1. (ClO2)BF4 (Cc): r2SCAN+rVV10 shifted to the HSE06 gap onset of direct absorption at 1 per μm 4.07 eV, calculated onset above band gap 0.02 eV, onset of direct absorption at 10 per μm 4.24 eV, direct absorption at 589 nm 0.00 per μm, efficiency of an ideal solar cell 0.5 μm thick by direct absorption 0.0 %
2. GeH3SBr3 (Pc): r2SCAN+rVV10 electron mass (at 4° from a) 0.11 m_e, electron mass (at 4° from the normal to the ab plane) 0.96 m_e, electron mass (along b) 1.1 m_e
3. zircon-type YAsO4: r2SCAN shifted to the HSE06 gap refractive index at 589 nm (across c) 1.78, refractive index at 589 nm (along c) 1.87
4. tetragonal HfTiPdAu (P4mm): r²SCAN states at Fermi level with spin-orbit coupling 0.50 per eV per atom
5. monoclinic Li6NBr3 (P21/c): r2SCAN shifted to the HSE06 gap onset of direct absorption at 1 per μm 3.65 eV, calculated onset above band gap 0.17 eV, onset of direct absorption at 10 per μm 4.46 eV, direct absorption at 589 nm 0.00 per μm, efficiency of an ideal solar cell 0.5 μm thick by direct absorption 0.8 %
6. orthorhombic CaPdGa2Al (Imm2): r²SCAN nearest neighbours (Pd–Al) 2.50 Å, nearest neighbours (Pd–Ga) 2.50 Å, nearest neighbours (Ca–Ga) 3.16 Å
7. tetragonal La3Mg2Zn (P4/mmm): r²SCAN (remark: metallic, and in good metals electrons carry most of the heat) bulk over shear modulus 1.91, longitudinal sound speed 3.63 km/s, transverse sound speed 2.01 km/s, mean sound speed 2.24 km/s, Debye temperature 216 K, minimum lattice thermal conductivity 0.44 W/(m K)
8. rhombohedral Sc4MgZn3 (R-3m): r²SCAN plasma frequency 3.28 eV, rms Fermi velocity 3.37 ×10⁵ m/s, resistivity times mean free path 16.9 ×10⁻¹⁶ Ω m², lowest plasma frequency 3.22 eV, highest plasma frequency 3.39 eV, resistivity times mean free path along best axis 16.1 ×10⁻¹⁶ Ω m²
9. rhombohedral SrNi2In (R3m): r²SCAN magnetisation 0.090 T, spin polarisation at Fermi level -18 %
10. monoclinic Ta2NbPd8 (C2/m): r²SCAN field gradient Vzz (Ta) 3.68 ×10²¹ V/m², field gradient's asymmetry (Ta) 0.35, quadrupole coupling size (Ta) 282 MHz, highest NQR line (Ta) 59.7 MHz, field gradient Vzz (Nb) -2.96 ×10²¹ V/m², field gradient's asymmetry (Nb) 0.38
11. K2CeAcSe4 (P2/m): r2SCAN+rVV10 volume 32.5 Å³/atom
12. monoclinic Pd2Au6Bi (C2/m): r²SCAN quadrupole coupling size (Bi) 360 MHz, highest NQR line (Bi) 59.6 MHz
13. monoclinic MgIn5 (C2/m): r²SCAN electrons per atom (filled shells, In 5s) 1.3, band centre from the Fermi level (filled shells, In 5s) -4.68 eV, electrons per atom (filled shells, In 5p) 1.9, band centre from the Fermi level (filled shells, In 5p) -3.51 eV
14. monoclinic La4InBi (C2/c): r²SCAN elastic constant (C46) -1.5 GPa
15. Rb3DyTm2Te6 (C2/m): r2SCAN+rVV10 distance to the next valence band 0.00 eV
16. monoclinic Y2RhGe2 (C2/m): r²SCAN nearest neighbours (Rh–Ge) 2.48 Å, nearest neighbours (Y–Ge) 2.99 Å
17. tetragonal Sc4Rh3Ga (P4/mmm): r²SCAN interband ε2 (0.5 eV) 65, interband ε2 (0.75 eV) 50, interband ε2 (1 eV) 47, interband ε2 (1.25 eV) 29, interband ε2 (1.5 eV) 21, interband ε2 (2 eV) 13
18. orthorhombic Ti2RhPd5 (Pbam): r²SCAN states at the Fermi level 0.45 per eV per atom
19. orthorhombic VFeAs2 (Pmn21): r²SCAN shear modulus 83.9 GPa, Young's modulus 206 GPa, Poisson ratio 0.22, density 7.15 g/cm³, hydrostatic bulk modulus 123 GPa, universal anisotropy index 0.34
20. orthorhombic Na3BaEu2BiSb2 (Amm2): r2SCAN+rVV10 shifted to the HSE06 gap refractive index at long wavelengths 2.92, electronic permittivity 8.50, refractive index at 589 nm 3.02, birefringence at long wavelengths 0.067, birefringence at 589 nm 0.225, onset of direct absorption at 1 per μm 1.23 eV
21. orthorhombic NbVMn2 (Pmma): r²SCAN volume 14.3 Å³/atom
22. SrIn2P2 (P21/m): r2SCAN+rVV10 shear modulus 31.5 GPa, Young's modulus 77.8 GPa, Poisson ratio 0.24, density 4.89 g/cm³, hydrostatic bulk modulus 47.5 GPa, universal anisotropy index 0.69
23. tetragonal ErNi9In2 (P4/mbm): r²SCAN electrons per atom (filled shells, In 5p) 2.5, band centre from the Fermi level (filled shells, In 5p) -4.04 eV
24. orthorhombic YbAuZn (Pnma): r²SCAN (remark: metallic, and in good metals electrons carry most of the heat) bulk over shear modulus 3.80, longitudinal sound speed 2.98 km/s, transverse sound speed 1.31 km/s, mean sound speed 1.48 km/s, Debye temperature 162 K, minimum lattice thermal conductivity 0.42 W/(m K)